Computed values

Within optB88-vdW//rev-vdW-DF2, CN adsorbate on Ru/Si-terminated RuSi(110) in the CsCl structure (remark: the same calculation in rev-vdW-DF2 missed its lab check) is found to have a formation energy (against CH4(g), NH3(g) and H2(g)) of 2.54 eV.
Within CCSD(T)//ωB97X-D3(BJ), the AsH2⁺ + SH⁻ channel in the electron-impact ion-pair dissociation of gas-phase AsH2(SH) (remark: not checked against measurements) is found to have a thermochemical threshold energy at 0 K of 9.60 eV.
Within HSE06 on r2SCAN geometries, an O atom (neighbours Ga at 1.95 Å (which has 5 O), In at 2.17 Å (6 O), In at 2.19 Å (5 O), In at 2.20 Å (4 O); 3.11 Å from the defect) at an O vacancy holding one H (charge 0; as H on metal; the missing O was bonded to 1 In, 1 Ga and 1 Zn; nearest metals Zn at 2.1 Å, Ga at 2.2 Å, In at 2.3 Å, Zn at 2.8 Å and In at 3.0 Å) in low-density non-crystalline InGaZnO4 (mass density 5.24 g/cm³) (remark: not checked against measurements; a learned potential made the glass; this form is never the stable one in HSE06) is found to have an isotropic ¹⁷O hyperfine coupling of -76.4 MHz, a principal ¹⁷O hyperfine value (smallest in size) of -66.0 MHz, a principal ¹⁷O hyperfine value (middle in size) of -66.4 MHz and a principal ¹⁷O hyperfine value (largest in size) of -96.7 MHz.
Within transition-state theory on CCSD(T)//PBE0-D3(BJ), the gas-phase reaction AlHMe2 + H2O → AlMe2(OH) + H2 (remark: not checked against measurements; the reactants first form a complex; the barrier from the reactants' complex may be much higher) is found to have a log10 of the rate per molecule in s⁻¹ under 100 Pa of the co-reactant (200 °C) of 4.6, a log10 of the rate per molecule in s⁻¹ under 100 Pa of the co-reactant (300 °C) of 4.3 and a log10 of the rate per molecule in s⁻¹ under 100 Pa of the co-reactant (400 °C) of 4.1.
Within harmonic transition-state theory on rev-vdW-DF2, CH3CH2CHC* dissociation to CH3CHCHC* + H* at the (10-15) surface of ruthenium (remark: this method missed its lab check on barriers) is found to have a log10 of the forward rate constant in s⁻¹ (200 °C) of 12.7, a log10 of the forward rate constant in s⁻¹ (300 °C) of 12.7, a log10 of the forward rate constant in s⁻¹ (400 °C) of 12.7 and a log10 of the backward rate constant in s⁻¹ (300 °C, per site at unit coverages) of 6.6.
A Zn atom (bonded to 4 O; 3.93 Å from the defect) at an O vacancy holding one H (charge -1; as H on metal; the missing O was bonded to 4 Zn; nearest metals Zn at 1.5 Å, Zn at 1.7 Å, In at 2.1 Å, Zn at 2.7 Å and Zn at 3.3 Å) in amorphous oxide with a metal composition of In:Ga:Zn = 1:1:4 was studied in HSE06 on r2SCAN geometries (remark: such values missed their lab check; a learned potential made the glass; it may ionize in a larger cell; metals trap two of the electrons, and in HSE06 such forms are almost never as stable as charge +1), where its quadrupole coupling C_Q of ⁶⁷Zn equals 16.9 MHz.
Ba2NiSi3 (P-62m) (r2SCAN structure) was studied in r2SCAN + Boltzmann transport with a constant relaxation time (remark: this method missed its lab check on Hall coefficients for a constant mean free path; the mean Hall coefficient's sign depends on the scattering that is assumed; so anisotropic that a polycrystal's value can lie far from the mean), where its ordinary weak-field Hall coefficient at 295 K (negative if electron-like) (field along a) equals 3.93 ×10⁻¹⁰ m³/C, its ordinary weak-field Hall coefficient at 295 K (negative if electron-like) (field along c) equals 29.3 ×10⁻¹⁰ m³/C and its ordinary weak-field Hall coefficient at 295 K (negative if electron-like) (averaged over directions) equals 12.4 ×10⁻¹⁰ m³/C.
a single Ir adatom at a close-packed step on the Rh(100) surface was studied in r2SCAN+rVV10 (remark: this method missed its lab check on metal adatoms; the program warned about an electronic state; the slab's magnetism may be an artefact), where its adsorption energy at the step's foot, from the free atom (negative if bound) equals -6.701 eV.